Computed values

## ZnZrTe$_3$ in P6$_3$/mmc, no. 194
r²SCAN+rVV10 results
density: 5.49 g/cm³
energy above competing phases: 168 meV/atom
cohesive energy: 3.71 eV/atom

## BiMg$_2$Se$_3$F in P1, no. 1
r²SCAN+rVV10 results
density: 5.63 g/cm³
energy above competing phases: 73 meV/atom
cohesive energy: 3.71 eV/atom

## 1T-VS2 in P-3m1
r²SCAN+rVV10 results
density: 3.62 g/cm³
energy above competing phases: 27 meV/atom
cohesive energy: 4.73 eV/atom
states at Fermi level: 0.15 per eV per atom

## NiFe$_2$Cl$_6$ in P2$_1$, no. 4
r²SCAN+U+rVV10 results
density: 3.36 g/cm³
energy above competing phases: 0 meV/atom